Calculated properties

Ga on In's site next to N on O's site in bixbyite In2O3 (Ia-3) (charge +2, spin 1/2, on the In site with 6 O at a mean 2.19 Å, about C1 symmetry, nucleus: In with 5 O at 2.10 to 2.17 Å, 3.04 Å from the atom with the most spin) was studied in HSE06 (remark: the isotropic part lacks core polarization), where its ¹¹⁵In HFC tensor principal value closest to zero equals -15.4 MHz, its principal ¹¹⁵In hyperfine coupling constant of intermediate magnitude equals -26.3 MHz and its A(¹¹⁵In) principal value (largest in magnitude) equals -27.3 MHz.